Crystal, Symmetry, System, Method, Remark, Result
zinc-blende GaP, -, "pair made of a vacant gallium site and a vacant phosphorus site (Va_Ga–Va_P), charge -3, spin 1/2, about Cs symmetry, nucleus: P with 4 Ga at 2.35 to 2.41 Å, 2.41 Å from the atom with the most spin", r2SCAN on HSE06 geometries, -, net spin on the atom (in its Voronoi cell) 0.059 electrons
beta-Si₃N₄, #176, "carbon in an interstitial position (Cᵢ), charge +1, spin 1/2, about C1 symmetry, nucleus: Si with 4 N at 1.71 to 1.89 Å, 2.74 Å from the atom with the most spin", PBEsol on HSE06 geometries, -, net spin on the atom (in its Voronoi cell) 0.023 electrons
4H-SiC, -, "nickel on the silicon site (Ni_Si), 4H polytype, charge -2, spin 1, on the hexagonal site of Si, about C3v symmetry, nucleus: Si with 4 C at 1.81 to 1.91 Å, 3.05 Å from the atom with the most spin, mean of 3 alike", DD-PBE0 on HSE06 geometries, -, net spin on the atom (in its Voronoi cell) 0.008 electrons
diamond cubic Si, #227, "pair made of substitutional carbon and carbon in an interstitial position (C_Si–Cᵢ), charge 0, spin 1, about D2d symmetry, nucleus: Si with 4 Si at 2.35 to 2.36 Å, 9.24 Å from the atom with the most spin, mean of 8 alike", hybrid DFT (HSE06), -, net spin on the atom (in its Voronoi cell) 0.003 electrons; net s spin on the atom (in its PAW sphere) 0.001 electrons
zinc-blende SiGe, F-43m, "Cu on Si's site, an ordered alloy, charge -2, spin 1/2, about Cs symmetry, nucleus: Cu with 4 Ge at 2.32 to 2.36 Å, part of the defect, 2.36 Å from the atom with the most spin", DD-PBE0 on HSE06 geometries, -, net spin on the atom (in its Voronoi cell) 0.189 electrons
α-quartz SiO₂, #154, "pair made of a vacant oxygen site and a vacant oxygen site (Va_O–Va_O), charge +1, spin 1/2, about C1 symmetry, nucleus: Si with 4 O at 1.58 to 1.81 Å, part of the defect, 4.85 Å from the atom with the most spin", PBEsol on HSE06 geometries, this charge is never the stable one, net spin on the atom (in its Voronoi cell) 0.001 electrons
monoclinic HfO₂, -, "molybdenum on the hafnium site (Mo_Hf), charge -2, spin 1, about C1 symmetry, nucleus: Hf with 7 O at 1.99 to 2.28 Å, 3.93 Å from the atom with the most spin", hybrid DFT (HSE06), this charge is never the stable one, net spin on the atom (in its Voronoi cell) 0.007 electrons; net d spin on the atom (in its PAW sphere) 0.007 electrons
hafnon (HfSiO₄), -, "aluminum on the silicon site (Al_Si), charge +1, spin 1, about C2 symmetry, nucleus: Hf with 8 O at 2.05 to 2.29 Å, 2.19 Å from the atom with the most spin, mean of 2 alike", r2SCAN on HSE06 geometries, "a lower, rearranged state exists", net spin on the atom (in its Voronoi cell) -0.011 electrons
C, Fd-3m, "Cu on C's site, charge +1, spin 1, about C3v symmetry, nucleus: C with 4 C at 1.54 to 1.56 Å, 2.95 Å from the atom with the most spin, mean of 3 alike", r2SCAN on HSE06 geometries, -, net spin on the atom (in its Voronoi cell) 0.012 electrons
rutile SnO₂, #136, "pair made of a vacant oxygen site and a vacant tin site (Va_O–Va_Sn), charge -1, spin 1/2, about C1 symmetry, nucleus: Sn with 6 O at 1.97 to 2.10 Å, 3.82 Å from the atom with the most spin", DD-PBE0 on HSE06 geometries, -, net spin on the atom (in its Voronoi cell) 0.000 electrons
α-Al2O3, R-3c, "interstitial Fe, charge 0, spin 1, about S6 symmetry, nucleus: Fe with 2 Al at 2.13 Å and 6 O at 2.13 Å, part of the defect and with the most spin", r2SCAN on HSE06 geometries, -, net spin on the atom (in its Voronoi cell) 1.918 electrons
sinoite (Si₂N₂O), -, "pair made of aluminum on the silicon site and a vacant oxygen site (Al_Si–Va_O), charge 0, spin 1/2, about C1 symmetry, nucleus: Si with 1 O at 1.62 Å and 3 N at 1.72 to 1.74 Å, 3.02 Å from the atom with the most spin", DD-PBE0 on HSE06 geometries, this charge is never the stable one, net spin on the atom (in its Voronoi cell) 0.006 electrons